Simulation summary

Calculations on tetragonal CdHf$_2$ (I4/mmm) (nonmagnetic calculation) with r2SCAN+rVV10 yield a ΔE$_f$ of -0.10 eV per atom.